First-principles data

- ordered Ba₀.₅Sr₀.₅ in P6₃/mmc: r2SCAN+SOC density of states within about 0.4 eV of the Fermi level 1.481 states/eV per atom
- Ba2CaAl2As4 in P-1: DFT-r2SCAN calculated widest gap near the Fermi level 0.619 eV, calculated gap between filled and empty levels 0.619 eV
- Mn₃Si₂Te₆ in P3̄1c, neutral Te vacancy, 44-site supercell, all Δμ = 0 relative to the elemental phases: GAM (remark: not the ground state; doubtful: it includes the strain energy of another functional's geometry) formation energy 1.30 eV
- NiAl₂O₄ (nickel aluminum oxide) in I4₁/amd, Ni-site Mn, 1 of 4 replaced: DFT-HSE06 net spin moment of the cell 11 μB, largest spin moment on one atom 4.511 μB
- Hf₄Zr₄Ir₄Co₃Ni in P4̄3m: DFT-HSE06 (remark: not the ground state) magnetic moment 0.38 μB/atom
- KGaPH in P3m1: r2SCAN+D3(BJ)-ATM mean electronic relative permittivity 5.871, long-wavelength refractive index (mean over directions) 2.423
- Al in I4/mmm: AM05 density of states within about 0.4 eV of the Fermi level 0.374 states/eV per atom
- Rh₄Ni₃Ge (rhodium nickel germanide) in I4/mmm, (100) surface, 7.6 Å thick film: DFT-PBEsol work function 5.04 eV